First-principles data

## a-InGaZnO₄ model prepared by cooling at 270 K/ps, O atom (bonded to 1 In, 1 Ga and 2 Zn at 1.90 to 2.23 Å), no defects, quench #1
r²SCAN results
remark: such values missed their lab check; a learned potential made the glass
¹⁷O quadrupole coupling C_Q (eQV_zz/h): -2.08 MHz
asymmetry ηQ of the quadrupole coupling tensor: 0.59